Calculated properties

Si3B10C [Cm, No. 8], (010) face by DFT-r2SCAN -> E_vac − E_VBM 5.28 eV